Simulation summary

gaseous AlMe2(SiH3), name: dimethyl(silyl)aluminium
functional: binary-encounter-Bethe (BEB) theory on G0W0 levels//ωB97X-D3(BJ)
remark: not checked against measurements
k<sub>ion</sub> (Maxwellian electrons, k<sub>BT</sub> = 2 eV): 4.6e-16 m³/s
k<sub>ion</sub> (Maxwellian electrons, k<sub>BT</sub> = 3 eV): 3.7e-15 m³/s
k<sub>ion</sub> (Maxwellian electrons, k<sub>BT</sub> = 5 eV): 2.4e-14 m³/s
k<sub>ion</sub> (Maxwellian electrons, k<sub>BT</sub> = 10 eV): 1.2e-13 m³/s

an O vacancy with added 2 F near the interface of Al2O3 on As-terminated In0.5Ga0.5As(001), 1.0 Å into the amorphous Al2O3 from interface 1, the upper As-terminated (001) face of In0.5Ga0.5As against Al2O3
functional: r²SCAN
remark: one site in one model; includes a wider rearrangement of the stack; not checked against measurements
binding energy (positive if bound) relative to 2 separate atoms of interstitial F 4.9 Å into the amorphous Al2O3 (Fermi level at the VBM of In0.5Ga0.5As): 2.22 eV
binding energy (positive if bound) relative to 2 separate atoms of interstitial F 4.9 Å into the amorphous Al2O3 (Fermi level at mid-gap of In0.5Ga0.5As): 2.03 eV
binding energy (positive if bound) relative to 2 separate atoms of interstitial F 4.9 Å into the amorphous Al2O3 (Fermi level at the CBM of In0.5Ga0.5As): 1.83 eV

α-cristobalite SiO2(101) with 4.9 single silanols per nm², gain peak (mostly the O-H stretch of OH bonded to Hf; the lower in wavenumber of 2 such) in the infrared difference spectrum (after less before, reacting groups only, field normal to the surface, 20 cm-1 line width) of the step O-HfCl2(OH)* + H2O → O-HfCl(OH)2* + HCl (earlier: HfCl4 binds at O-H and loses Cl as HCl, then H2O replaces the grafted group's Cl with OH, releasing HCl), 1.6 nm² cell
functional: r2SCAN+rVV10
remark: not checked against measurements; the product may have lower forms
IR intensity increase ΔI per cell, as one line of the same peak height: 4.2 km/mol

Ru<sub>2</sub>Si [Pnma, no. 62], N interstitial paired with a Ru monovacancy (N<sub>i</sub>–V<sub>Ru</sub>), 4c-site Ru vacancy, first neighbor Si at 2.45 Å
functional: PBEsol + defect scattering theory
remark: not checked against measurements
average residual resistivity per at.% over crystal directions, dilute limit: 50.1 μΩ cm per at.%

hexagonal molybdenum(IV) telluride, substitutional Sn impurity at the Mo site (Sn<sub>Mo</sub>)
functional: r2SCAN+rVV10 with HSE06 band edges
donor level (+/0) above E<sub>v</sub>: 0.31 eV
donor level (+/0) below E<sub>c</sub>: 0.88 eV
acceptor level (0/-) above E<sub>v</sub>: 0.58 eV
acceptor level (0/-) below E<sub>c</sub>: 0.61 eV

Mg5 adsorbed on single-layer 1T-HfS<sub>2</sub>, prior to any reaction with the substrate
functional: GGA-PBEsol
remark: the same calculation in r2SCAN+rVV10 missed its lab check; the flat form isn't level
flat-lying to heaped or upright conversion energy: -0.37 eV

[Fe(H<sub>2</sub>O)<sub>6</sub>]^3+ + C<sub>7</sub>H<sub>6</sub>N<sub>2</sub> <=> [Fe(C<sub>7</sub>H<sub>6</sub>N<sub>2</sub>)(H<sub>2</sub>O)<sub>5</sub>]^3+ + H<sub>2</sub>O (aqueous), ligand, in any protonation state: benzimidazole
functional: LC-ωPBE-D3(BJ)/SMD//B3LYP-D4 with no outer waters
remark: the same calculation in ωB97M-V/SMD missed its lab check; the method's mean absolute error on like measurements is 10.4 log units
log K for binding at 25 °C: 6.2

In(OH)<sub>2</sub>Cl + H<sub>2</sub>O → In(OH)<sub>3</sub> + HCl (gas-phase protonolysis)
functional: PW6B95-D3(BJ)//ωB97X-D3(BJ)
ΔH<sub>r</sub>(T = 298 K): 86.5 kJ/mol

cubic yttrium sesquioxide [Ia-3, no. 206], substitutional N impurity at the O site paired with an O monovacancy (N<sub>O</sub>–V<sub>O</sub>), charge 0, spin 1/2, about C1 symmetry, nucleus: O with 4 Y at 2.18 to 2.35 Å, 6.21 Å from the atom with the most spin
functional: DD-PBE0 on HSE06 geometries
isotropic part of the ¹⁷O hyperfine tensor: -9.17 MHz
anisotropic ¹⁷O hyperfine coupling constant b (A∥ = a + 2b): -1.39 MHz
¹⁷O NQCC: -0.79 MHz
Voronoi atomic spin population ρ: 0.010 electrons

the gas-phase ion-pair formation e⁻ + Ta(CH2SiMe3)Cl4 → TaCl4⁻ + CH2SiMe3⁺ (rearranged) + e⁻
functional: B2GP-PLYP-D3(BJ)//ωB97X-D3(BJ)
remark: not checked against measurements; a ground state's spin is unsure
thermochemical threshold at 0 K: 7.48 eV

a free-standing (111) film of 5 cation layers cut from monoclinic (P21/c) HfO2, with 3 HCl taken up on each face per 49 Å² cell
functional: r2SCAN+rVV10
remark: not checked against measurements
surface relaxation of the metal-layer spacing d_1,2 compared with the bulk crystal (first layer outermost, mean of both surfaces): 0.6 %
surface relaxation of the metal-layer spacing d_2,3 compared with the bulk crystal (first layer outermost, mean of both surfaces): 0.4 %

reaction Ir(EtCp)(cod)* → Ir(EtCp)* + cod* on Ir(111) precovered with 3.7 NH per nm², 1.61 nm² cell, cod: 1,5-cyclooctadiene
functional: optB88-vdW//rev-vdW-DF2
remark: the same calculation in rev-vdW-DF2 missed its lab check on clean surfaces' barriers; the layer has a lower arrangement that the search missed; the search may have missed a lower arrangement of the layer; only an estimate, as no saddle converged; DFT didn't follow the whole path
activation energy (E<sub>a</sub>) relative to the adsorbed reactant state: 2.27 eV
saddle-point energy with respect to the gaseous reactant: 0.92 eV

gaseous BMe3(NCMe), name: (acetonitrile)trimethylboron
functional: binary-encounter-Bethe (BEB) theory on G0W0 levels//ωB97X-D3(BJ)
remark: not checked against measurements
total EI cross section (10 eV): 0.111 Å²
total EI cross section (12 eV): 0.720 Å²
total EI cross section (15 eV): 2.92 Å²
total EI cross section (20 eV): 7.24 Å²
total EI cross section (30 eV): 13.6 Å²
total EI cross section (50 eV): 18.5 Å²

Ta2C [P-3m1], Au migration by the vacancy mechanism, on Ta's site, paired with a vacancy of Ta, rich limits set by the pure elements or spontaneous vacancies, ignoring other compounds
functional: r²SCAN
remark: this method missed its lab check; diffusion in real samples may be far faster
diffusion activation energy at the equilibrium vacancy concentration under Ta-rich conditions: 7.78 eV
diffusion activation energy at the equilibrium vacancy concentration under C-rich conditions: 6.68 eV

a-In-Zn-O (cation ratio In:Zn = 5:1), O atom (neighbours In at 2.08 Å (which has 6 O), In at 2.09 Å (5 O), Zn at 2.15 Å (5 O), Zn at 2.36 Å (5 O)), undefected host, quenched structure no. 3, broadening width 1 eV, energies corrected to reproduce the experimental peak in ZnO
functional: r2SCAN with a full core hole
remark: not checked against measurements; a learned potential made the glass
O K-edge absorption intensity at the top of peak 1 of 4 (as a cross section): 0.86 Mb
X-ray absorption cross-section σ at the 2nd of 4 O K-edge peaks: 0.89 Mb
oxygen K-edge X-ray absorption cross section at peak 3 of 4: 0.75 Mb
photoabsorption cross-section σ at O K-edge peak 4 of 4: 0.42 Mb

W2C [P-31m], N migration by the interstitial mechanism, at rest N takes a site of C and pushes that atom out, in the fastest direction, within the (001) plane
functional: r2SCAN + harmonic transition-state theory
remark: not checked against measurements; the lowest interstitial has a host atom off its site, which may take a high barrier to reach; in the undisturbed crystal it would dissolve less, bind to vacancies more strongly and perhaps move faster; one saddle of the network is mostly a move of host atoms, with an assumed prefactor; most of the impurity would be trapped at vacancies, so a measured diffusivity would be lower; reaching this path from the most stable site may cost more
log10 diffusivity (m²/s, T = 100 °C): -20.4
log10 diffusivity (m²/s, T = 400 °C): -14.6
log10 diffusivity (m²/s, T = 800 °C): -11.9
activation energy for diffusion from the Arrhenius slope at 400 °C: 0.96 eV
common logarithm of the diffusion frequency factor D₀ in m²/s at 400 °C: -7.4